Calculated properties

GGA-PBEsol run on ZnSc2Mg2 (I4/mmm) (remark: doubtful: it relaxed to a cell whose proportions differ from the given one's by over 8%) finished: density of states N(E) averaged over approximately EF ± 0.4 eV = 0.873 states/eV per atom, highest Gamma-point phonon wavenumber of the calculated cell = 241.8 cm^-1
DFT-LDA run on AlY2Mg (Immm) finished: density of states N(E) averaged over approximately EF ± 0.4 eV = 0.621 states/eV per atom